Computed values

formula	symmetry	method	result	expt.
Lu<sub>2</sub>Mo<sub>3</sub>O<sub>12</sub>	Pbcn	HSE06	computed lowest direct bandgap 5.55 eV; bandgap calculated with spin–orbit coupling (SOC) 5.48 eV	-
NaTaO3	R-3c	B3LYP	computed energy gap 4.5 eV	NaTaO3 (perovskite, Pnma): band gap 4.0 eV (powder, solid-state synthesis at 850 °C)
BaLaSi<sub>2</sub>	Cmcm	r²SCAN	modulus of rigidity (G) 33 GPa; modulus of elasticity in tension 79 GPa	-
Ag<sub>2</sub>PdO<sub>2</sub>	Immm	strained cells' levels (r²SCAN, without spin-orbit coupling)	hole deformation potential 2.4 eV	-
TlIBr<sub>2</sub>	R-3m	r²SCAN+rVV10	net magnetization 0.0 μB per atom	-
Mg<sub>3</sub>Al<sub>2</sub>Se<sub>6</sub>	R3	r²SCAN+rVV10	ρ 3.48 g/cm³; formation energy ΔE<sub>cp</sub> relative to the most competing phases 49 meV/atom; E<sub>coh</sub> per atom 3.87 eV per atom	-
Lu<sub>3</sub>Te<sub>4</sub>	Cmmm	r²SCAN	modulus of rigidity (G) 32 GPa; modulus of elasticity in tension 79 GPa	-
Co<sub>3</sub>Ni<sub>13</sub>	Amm2	r²SCAN+DMFT at 600 K with a fixed double counting, paramagnetic, with an assumed rate for phonons	DMFT resistivity at 600 K 43.5 uOhm cm	-